Computed values

| Compound | Space group | Case | Method | Remark | Formation energy [eV/atom] |
|---|---|---|---|---|---|
| CuMnCl₃I | P1 | - | r²SCAN | doubtful: it includes the strain energy of another functional's geometry | -0.94 |
| Na5Co2S4Br | I4mm | - | PET-OMat-S (machine-learned potential) | - | -0.88 |
| Cu₂SnAs₂ | I-42d | - | PBEsol | - | 0.16 |
| Ir₂Pt₂Ni₃Al₇ | P4/mmm | - | r²SCAN | - | -0.86 |
| Sn9Si2C | P3m1 | - | HSE06 | doubtful: it includes the strain energy of another functional's geometry | 0.41 |
| RuCo₄NiGa₂ | R-3m | - | r²SCAN | - | -0.11 |
| Al₄N₂AsSb | P3m1 | - | PBEsol | - | -0.55 |
| HfTiZr2Co2Si6 | Cm | - | r²SCAN-L | doubtful: it includes the strain energy of another functional's geometry | -0.30 |
| Hf₅C₃P₂ | R-3m | - | PBEsol | - | -1.15 |
| Ti2Ru2CoCuAl2 | I-4 | - | PBEsol | - | -0.62 |
| Cu₄NiAl₅ | P4/mmm | - | HSE06 | - | -0.29 |
| Ba₆InBiSb | P-6 | - | PBEsol | - | -0.69 |
| Nb₃Al₄ | Immm | - | RPA@r²SCAN | - | -0.27 |
| C₆H₈B₂O₄ | P-1 | - | LDA | doubtful: it includes the strain energy of another functional's geometry | -0.83 |
| Rb₂TeCl₄Br₂ | I4/mmm | - | OFR2 | - | -1.36 |
| La₆Co₂Pd | P-31c | - | AM05 | doubtful: it includes the strain energy of another functional's geometry | -0.14 |
| Pt₃Ni₃GeSi₅ | P4mm | - | PBEsol | - | -0.51 |
| Pd₂CuSn₄ | R-3m | - | HSE06 | - | -0.37 |
| SrCaCu₂As₂ | P-3m1 | - | LDA | doubtful: it includes the strain energy of another functional's geometry | -0.84 |
| TiPt₂Al | Fm-3m | - | r²SCAN+SOC | - | -0.97 |
| BaSrRu₂O₆ | P3m1 | - | r²SCAN | - | -2.00 |
| In₄SbAs₃Si₄S₄ | R3m | - | HSE06 | doubtful: it includes the strain energy of another functional's geometry | -0.02 |
| SrCuSeF | P4/nmm | - | PBEsol | - | -2.06 |
| Bi₃SbTe₆ | R-3m | R-3m-type order, 0% pairs of dissimilar atoms | r²SCAN+rVV10 | - | -0.23 |